DFT results

At the HSE06 level, the Mg-Ag-Zn compound MgAg2Zn6 (space group #12) (remark: doubtful: it includes the strain energy of another functional's geometry) shows a formation energy from the elements of -0.03 eV atom⁻¹.